Calculated properties

According to PBEsol, Bi4Si3O12 (I-43d) (-1.6% uniaxial strain along [001]) has a ρ_calc of 6.876 g/cm^3, a mean nearest-neighbor separation of 1.754 Å, a smallest first-neighbour distance of bismuth of 2.183 Å, a maximum distance from Bi to its first-shell neighbors of 2.200 Å and a ⟨ε_⊥⟩ of 0.285 %. As measured, unstrained Bi4Si3O12 (eulytite, I-43d) has a density of 6.6 g/cm³ (298 K, specific gravity).